Computed values

Within GGA-PBEsol, monoclinic Nb<sub>2</sub>YO<sub>6</sub> [No. 12] is found to have a calculated band gap of 0.00 eV.

Within SevenNet-l3i5 (machine-learned potential), the (010) surface of Hf2TaMoSi2 [Pmc21] (16.5 Å film) is found to have a surface energy of 2.15 J/m².

Within SCAN+rVV10, a (110) film of RhPdZnGa (about 8 Å thick, with Sn for the outermost Ga) is found to have a calculated band gap of 0.00 eV.

Within GGA-PBEsol, a selenium-for-chlorine substitution (site 1 of 2) in triclinic GaCuCl<sub>2</sub>I<sub>2</sub> [No. 1] (site fraction 1/12) is found to have a net spin moment of the cell of 1 μB and a largest spin moment on one atom of 0.279 μB.

cubic FeRuTaSc [No. 216] was studied in r²SCAN, where its volume equals 15.2 Å³ per atom.

Within GGA-PBEsol, a neutral vacancy on the germanium sublattice (site 2 of 7) in orthorhombic SnGe<sub>11</sub> [No. 25] (supercell of 24 atoms, under germanium-rich conditions) (remark: doubtful) is found to have a formation energy of 1.71 eV.

Within r²SCAN, Sr substituting for Ca in CaPbHf2O6 [Imm2] (1 in 4) is found to have a lattice constant a of 5.787 Å, a lattice constant b of 8.079 Å, a lattice constant c of 5.772 Å, a mean distance from the doped site to its 5 nearest neighbours of 2.560 Å and a change in volume per atom of 0.787 %.

Within r²SCAN, an antimony-for-copper substitution in orthorhombic CuBa<sub>2</sub>O<sub>3</sub> [No. 71] (site fraction 1/5) (remark: doubtful: the average over energy may be far from the value at the Fermi level itself, and can even change the other way) is found to have a density of states within about 0.4 eV of the Fermi level of 0.116 states/eV per atom.